| Crystal | Symmetry | Functional | Computed E$_g$ (direct) [eV] |
|---|---|---|---|
| ordered Ga$_{0.2}$Al$_{0.8}$As | R3m | HSE06 | 2.14 |